DFT results

ordered Cs0.2Rb0.8I (space group R-3m), Ba substitutional on Rb (site 2 of 2), 1/12 substitution | PET-OMat-S+D3(BJ) (machine-learned potential) | ΔE_sub: 0.3 eV
Pt2Ni2GeSi (space group P4mm), Pd substitutional on Ni, 1/8 substitution | OFR2 | mean density of states in a window of roughly ±0.4 eV centred on E_F: 0.218 states/eV per atom
NaCu3ZrSe2S2 (space group Cmm2) | HSE06 | unit-cell parameter a: 8.085 Å | unit-cell parameter b: 8.608 Å | unit-cell edge length c: 5.876 Å | ρ_calc: 4.279 g/cc | average distance from each atom to its closest neighbor: 2.447 Å | mean Se–neighbor distance (5 nearest neighbors): 2.619 Å
Au2CuAgS8 (space group P2) | r2SCAN | median optical transition energy E_med: 1.751 eV | energy of mixing ΔE_mix (reference states: AuAgS4 and AuCuS4, both in space group P2/c): 14.99 meV atom⁻¹